Within PBEsol ΔSCF on r2SCAN+rVV10 geometries, a surface Ru atom (bonded to O and 9 Ru, and to O and Ru of the adsorbate; 1.0 Å below the adsorbate-free surface's top heavy atom; one of 2 alike) beside reacted RuO4 (split into O2Ru (on Ru) and 2 × O (on Ru)) on (2×2)-O_hcp/Ru(0001) at θ_O = 0.25 (at a coverage of 0.99/nm²) (remark: its lab check passed, but had no case like this; other products may be lower) is found to have an E<sub>B</sub>(Ru 3d5/2) (E<sub>F</sub> = 0, calibrated to one experimental line) of 280.44 eV and a Ru 3d5/2 binding energy shift relative to the substrate peak of 0.44 eV.